WMo2Se4Te2 (Cm, no. 8), sheet, 2 layers / rev-vdW-DF2 (remark: doubtful) / hole mass (harmonic mean over directions): 0.671 m_e
Ba4SrPbCa2Se6S2 (P1) / PBEsol (remark: doubtful) / hole mass (harmonic mean over directions): 0.693 m_e
Na2AgAsS4 (I-4, no. 82) / TASK / hole mass (harmonic mean over directions): 1.239 m_e
Hg2Zn3S3Te2 (Cm, no. 8) / r2SCAN (remark: doubtful) / hole mass (harmonic mean over directions): 0.468 m_e
TeSe2 (C2/m, no. 12), sheet, 4 layers / HSE06+D3 (remark: doubtful) / hole mass (harmonic mean over directions): 0.440 m_e
Sn4GeSSe9 (Cm, no. 8) / r²SCAN+D3(BJ)+SOC / hole mass (harmonic mean over directions): 0.503 m_e
NiSe6F2 (C2/m, no. 12) / BEEF-vdW / hole mass (harmonic mean over directions): 0.771 m_e
CsKSiH6 (F-43m) / PBEsol+D3(BJ) / hole mass (harmonic mean over directions): 1.512 m_e
FrRb2TaTe4 (I-42m, no. 121) / r2SCAN / hole mass (harmonic mean over directions): 0.919 m_e
ZrTiSi2O8 (I-4) / r2SCAN / hole mass (harmonic mean over directions): 1.502 m_e / energy of mixing from ZrSiO4 and TiSiO4 in the I41/a structure: 18.29 meV/atom
BaBi2O4 (R-3m, no. 166), sheet, 3 layers / r²SCAN+D3(BJ) / hole mass (harmonic mean over directions): 0.847 m_e
InGa3Se3S (Pm, no. 6) / r²SCAN+D3(BJ) / hole mass (harmonic mean over directions): 0.340 m_e
In2S3 (Cmc21, no. 36), sheet, 2 layers / HSEsol (remark: doubtful) / hole mass (harmonic mean over directions): 1.772 m_e
Sn2SiSe2S2 (Cm) / HSE06 (remark: doubtful: the cells may differ in a second way, such as a distortion that only some of them made, so their differences needn't come from the stated change) / hole mass (harmonic mean over directions): 0.478 m_e
NaTaOCl4 (C2/m, no. 12) / r²SCAN+D3(BJ) (remark: doubtful) / hole mass (harmonic mean over directions): 2.748 m_e
Ge2PtSe2Te2 (C2/m, no. 12) / r²SCAN+rVV10 (remark: doubtful: the gap is so narrow that the bands may be inverted) / hole mass (harmonic mean over directions): 0.394 m_e